Computed values

Within r2SCAN meta-GGA, the C–S complex (C$_{\mathrm{O}}$–S$_{\mathrm{O}}$) in monoclinic HfO$_{2}$ (O site (3 × Hf, 2.04–2.14 Å) + O site (4 × Hf, 2.14–2.25 Å), q = 0) (remark: such values missed their lab check) is found to have a defect-induced change in the 1s binding energy of one oxygen atom 3.7 Å from the center of the defect (initial-state model, relative to the perfect crystal) of 0.17 eV, a defect-induced change in the 1s binding energy of one oxygen atom 3.8 Å from the center of the defect (initial-state model, relative to the perfect crystal) of 0.07 eV and a defect-induced change in the 1s binding energy of one oxygen atom 4.7 Å from the center of the defect (initial-state model, relative to the perfect crystal) of 0.24 eV. Within r2SCAN meta-GGA, the Zr–H complex (Zr$_{\mathrm{Si}}$–H$_{\mathrm{i}}$) in alpha-quartz SiO$_{2}$ (P3$_{2}$21) (charge state +1) (remark: such values missed their lab check) is found to have a defect-induced change in the 1s binding energy of one oxygen atom 1.0 Å from the center of the defect (initial-state model, relative to the perfect crystal) of 2.93 eV, a defect-induced change in the 1s binding energy of one oxygen atom 2.1 Å from the center of the defect (initial-state model, relative to the perfect crystal) of 0.88 eV, a defect-induced change in the 1s binding energy of one oxygen atom 2.7 Å from the center of the defect (initial-state model, relative to the perfect crystal) of 0.77 eV, an O 1s binding energy shift from the defect-free crystal in the initial-state approximation, for one atom 3.0 Å from the defect centre (lower value of 2 site types at this distance) of 0.77 eV, an initial-state ΔE$_{B}$(O 1s) w.r.t. perfect crystal (one atom at r = 3.0 Å from defect center, higher-valued of 2 site types at this r) of 1.25 eV and a defect-induced change in the 1s binding energy of one oxygen atom 3.1 Å from the center of the defect (initial-state model, relative to the perfect crystal) of 1.17 eV.